DFT results

With scalar-relativistic r2SCAN, we obtain for the cobalt–lutetium neutral-atom pair in isolation (best candidate found for the electronic ground state) a HOMO level at 0.3 Å separation of -5.94 eV, a HOMO level at 0.35 Å separation of -5.59 eV, a HOMO level at 0.4 Å separation of -4.92 eV, a HOMO level at 0.45 Å separation of -5.02 eV, a HOMO level at 0.5 Å separation of -4.36 eV and a HOMO level at 0.6 Å separation of -3.62 eV.
Calculations on the helium–lutetium neutral-atom pair in isolation (best candidate found for the electronic ground state) with scalar-relativistic r2SCAN yield a HOMO level at 0.35 Å separation of -4.35 eV, a HOMO level at 0.4 Å separation of -4.27 eV, a HOMO level at 0.45 Å separation of -4.13 eV, a HOMO level at 0.5 Å separation of -4.18 eV, a HOMO level at 0.6 Å separation of -3.93 eV and a HOMO level at 0.7 Å separation of -3.71 eV.
With scalar-relativistic r2SCAN, we obtain for an isolated pair of neutral Br and Tc atoms (lowest electronic state found) a HOMO level at 0.7 Å separation of -4.72 eV, a HOMO level at 0.8 Å separation of -4.59 eV, a HOMO level at 0.9 Å separation of -4.54 eV, a HOMO level at 1 Å separation of -4.60 eV, a HOMO level at 1.1 Å separation of -4.14 eV and a HOMO level at 1.2 Å separation of -4.26 eV.